| crystal | system | method | remark | result |
|---|---|---|---|---|
| uncovered Pt(111) substrate | one impact of a neutral 4 eV Xe atom, incident at 45° from the normal, on a line that passes 1.34 Å from Pt at the top and 1.03 Å from Pt at the top, slab at 0 K | r2SCAN molecular dynamics | one trajectory, not a mean | kinetic energy of the atoms that stay (at the run's end, after 484 fs) 0.48 eV; gain in potential energy (at the run's end, after 484 fs) 0.88 eV; energy carried off by the damping that stands for the surrounding solid (at the run's end, after 484 fs) 0.54 eV |
| bare W(100) | one impact of a neutral 15 eV He atom, incident along the normal, on a line that passes 1.46 Å from W at the top and 1.59 Å from W at the top, slab at 0 K | r2SCAN molecular dynamics | one trajectory, not a mean | kinetic energy of the atoms that stay (at the run's end, after 169 fs) 3.14 eV; gain in potential energy (at the run's end, after 169 fs) 3.76 eV; energy carried off by the damping that stands for the surrounding solid (at the run's end, after 169 fs) 0.57 eV |
| bare (100) face of Si with tilted dimers in p(2×2) periodicity | one impact of a neutral 5 eV Cl atom, incident along the normal, on a line that passes 1.79 Å from Si at the top and 0.84 Å from Si 1.4 Å below the top, slab at 0 K | r2SCAN molecular dynamics | one trajectory, not a mean | kinetic energy of the atoms that stay (at the run's end, after 257 fs) 4.45 eV; gain in potential energy (at the run's end, after 257 fs) -0.21 eV; energy carried off by the damping that stands for the surrounding solid (at the run's end, after 257 fs) 0.71 eV |